1. gas-phase dissociation CuCl(py)⁺ → CuCl⁺ + pyridine, py: pyridine: ωB97M-V//ωB97X-D3(BJ) (remark: not checked against measurements; the double hybrid and the other functionals disagree) ΔE of dissociation at 0 K 3.43 eV
2. reaction Ru(cyclo[CCHCHCHCH])(Cp)* → Ru(Cp)* + cyclo[CCHCHCHCH]* on Ru(0001): rev-vdW-DF2 (remark: this method puts whole depositions too far uphill) ΔE_rxn (species adsorbed separately) 0.47 eV
3. free-standing (-111) slab of monoclinic (P21/c) HfO2 with 6 cation layers, bare, doped with 1 Ce for Hf per 44 Å² cell, dopants in the outermost cation layer: one-shot HSE06 on r2SCAN+rVV10 orbitals and geometries (remark: the same calculation in r2SCAN+rVV10 missed its lab check) segregation energy from the film's middle (negative if favorable) -1.153 eV per Ce
4. RuF + OH dissociation channel of the isolated RuF(OH) molecule: ωB97M-V//ωB97X-D3(BJ) (remark: not checked against measurements) energy required to break the bond at T = 0 K 3.93 eV
5. (Hf, C)-codoped rock-salt AlN with 4.17% of the cations replaced by Hf and 4.17% of the anions by C, zero stress, one Al46Hf2C2N46 special quasirandom structure (SQS): r2SCAN meta-GGA (remark: not checked against measurements) a-axis lattice constant 4.080 angstrom
6. clean NiAl(110) slab, C atom (bonded to 3 H and C; one of 2 alike) of intact adsorbed SiH3(NEt2), surface concentration Γ = 1.08 nm⁻²: RPBE ΔSCF on r2SCAN+rVV10 geometries (remark: its lab check passed, but had no case like this; the hole is probably overscreened in this small cell) E_B(C 1s) (E_F = 0, calibrated to one experimental line) 285.07 eV
7. gas-phase reaction MoO2Br2 + Si(OH)(CH3)(OSiH3)2 → MoO(OSi(CH3)(OSiH3)2)(OH)Br2, second reactant: a molecular model of a silanol beside a methyl; surface modeled: a low-k organosilicate: PBE0-D3(BJ)//ωB97X-D3(BJ) (remark: not checked against measurements; the new group bends back onto the metal, which a surface may not allow) enthalpy change of the reaction at 298 K -30.5 kJ mol⁻¹
8. gas-phase dissociative ionization e⁻ + Al(NEtMe)3 → Al(NEtMe)2 + NEtMe⁺ (rearranged) + 2 e⁻: r2SCAN-D4//ωB97X-D3(BJ) (remark: not checked against measurements) thermochemical reaction threshold ΔE(0 K) 8.95 eV
9. P3Pd3Sr2 (Immm), r²SCAN geometry, a < b < c setting: HSE06 hybrid DFT Fermi velocity averaged over the Fermi surface 6.79 ×10⁵ m/s
10. single gas-phase pair of neutral P and Pd atoms, lowest electronic state found, relative to the separated-atom limit: scalar-relativistic ωB97M-V (remark: not checked against measurements) potential energy of interaction with the atoms 1.2 Å apart 36.66 eV, potential energy of interaction with the atoms 1.3 Å apart 22.03 eV, potential energy of interaction with the atoms 1.4 Å apart 12.84 eV, potential energy of interaction with the atoms 1.5 Å apart 6.989 eV, potential energy of interaction with the atoms 1.6 Å apart 3.257 eV, potential energy of interaction with the atoms 1.8 Å apart -0.508 eV
11. indium gallium oxide (amorphous, 1 In per 5 Ga), O atom (bonded to 3 Ga; 3.15 Å from the defect) at an O vacancy (charge 0; the missing O was bonded to 3 Ga; nearest metals Ga at 1.5 Å, Ga at 1.8 Å, Ga at 2.1 Å, Ga at 3.2 Å and Ga at 3.5 Å): r2SCAN meta-GGA (remark: such values missed their lab check; a learned potential made the glass) electric quadrupole coupling constant C_Q of the O-17 nucleus 3.56 MHz, η (EFG) 0.24
12. the aqueous cleavage of the Si-Ge bond of SiHF2-GeH3 (a cluster model of SiGe) by OH⁻, 3 further explicit waters, etchant at 1 mol/L, associative path: LC-ωPBE-D3(BJ)/SMD//B3LYP-D4 (remark: this method missed its lab check) G_rel of the reactant complex (RC) at 25 °C, with the infinitely separated reactants set to zero 36.0 kJ mol⁻¹, relative free energy ΔG of the adduct IM1 at 25 °C (separated reactants taken as zero) -53.9 kJ mol⁻¹, Gibbs free energy of TS2 (Si–Ge bond cleavage) relative to the separated reactants at 25 °C -2.7 kJ mol⁻¹, Gibbs free energy of the second intermediate (bond cleaved, new group on the central atom) relative to the separated reactants at 25 °C -23.2 kJ mol⁻¹, free energy of the H-transfer transition state TS3 relative to the isolated reactants at 25 °C -27.7 kJ mol⁻¹, ΔG(separated reactants → product complex) at 25 °C -149.0 kJ mol⁻¹
13. rutile TiO2 with 1 Ti replaced by Ba and 2 O by F in a supercell of 8 formula units, most stable configuration found, fully relaxed cell, orthorhombic Imm2, parent rutile axes with a ≤ b: DFT-LDA (remark: the same calculation in r2SCAN+rVV10 missed its lab check; the rutile cell is partly reconstructed; undoped rutile TiO2 comes out much too soft) soft phonon frequency for polarization along a 207 cm⁻¹, frequency of the soft mode polarized along b 207 cm⁻¹, soft-mode frequency along the c axis 241 cm⁻¹, relative weight of the soft mode in the phonon part of the permittivity (E ∥ a) 0.14, fractional soft-mode contribution to ε_ion along b 0.14, ratio of the soft-mode dielectric strength to the ionic permittivity along c 0.28
14. pristine (111) facet of Cu, ordered monolayer of the amine C18H39N (R-NH2 → RNH2*, R = octadecyl), coverage 5.21 molecules nm⁻², 2 per surface cell: BEEF-vdW on rev-vdW-DF2 geometries (remark: not checked against measurements) SAM formation energy per molecule vs the unfunctionalized surface and gas-phase precursor (negative if exothermic) -1.39 eV, work function of the bare surface 4.99 eV
15. the gas-phase protolysis NbCl5 + CH3OH → Nb(CH3O)Cl4 + HCl: ωB97M-V//ωB97X-D3(BJ) κ_Eck at 100 °C for the highest-lying TS 1, κ_Eck at 200 °C for the highest-lying TS 1, κ_Eck at 300 °C for the highest-lying TS 1, κ_Eck at 400 °C for the highest-lying TS 1
16. polar orthorhombic (Pca21) ZrO2 with Mg on 3.12% of the cation sites and compensating vacancies on 1.56% of the O sites, clamped to the polar phase's (111) plane at -3% biaxial strain, in its own lowest orientation, one quasi-random Zr31MgO63 cell: r2SCAN+rVV10 effective number of nearest neighbors of Mg 5.5, mean interatomic distance from Mg to its bonded neighbors 2.071 angstrom, effective number of nearest neighbors of Zr 6.7, mean interatomic distance from Zr to its bonded neighbors 2.122 angstrom, effective number of nearest neighbors of O 3.4, mean interatomic distance from O to its bonded neighbors 2.121 angstrom